{"compound": "polar orthorhombic HfO₂ (space group Pca2_1) with 6.25% of the cations replaced by Sc and 6.25% by Ta", "system": "stress-free, single Hf₂₈Sc₂Ta₂O₆₄ special quasirandom structure, collective polarization reversal through the Pbcm intermediate with oxygen crossing the cation planes", "method": "r2SCAN+rVV10", "average relative displacement of anions and cations on polarization reversal [Å]": 0.687, "Z* of an anion averaged over its travel [e]": -2.04}
{"compound": "Sc-doped wurtzite AlN with Sc on 25% of cation sites, filling adjacent (0001) planes one after another", "system": "Al₃₆Sc₁₂N₄₈ supercell, cell shape and volume relaxed to zero stress", "method": "r2SCAN+rVV10", "average Born effective charge of Sc perpendicular to the c axis [e]": 3.28, "average cc component of the Born effective charge tensor of Sc [e]": 2.66, "average Born effective charge of Al perpendicular to the c axis [e]": 2.55, "average cc component of the Born effective charge tensor of Al [e]": 2.84, "average Born effective charge of N perpendicular to the c axis [e]": -2.74, "average cc component of the Born effective charge tensor of N [e]": -2.79}